Simulation summary

PBEsol on HSE06 geometries gives an Al vacancy in 2H-AlN (charge 0, spin 3/2, about C3v symmetry, nucleus: Al with 4 N at 1.89 to 1.91 Å, 5.94 Å from the atom with the most spin) (remark: the isotropic part lacks core polarization) a ²⁷Al isotropic hyperfine coupling constant of 1.66 MHz and a b(²⁷Al) = (A∥ − A_iso)/2 of 0.17 MHz.
HSE gives N substituting for O complexed with N substituting for O in alpha-Al₂O₃ (charge -1, spin 1/2, about C1 symmetry, nucleus: Al with 5 O at 1.87 to 2.01 Å and 1 N at 1.98 Å, 1.98 Å from the atom with the most spin) (remark: the isotropic part lacks core polarization) a ²⁷Al isotropic hyperfine coupling constant of 3.51 MHz and a b(²⁷Al) = (A∥ − A_iso)/2 of 2.55 MHz.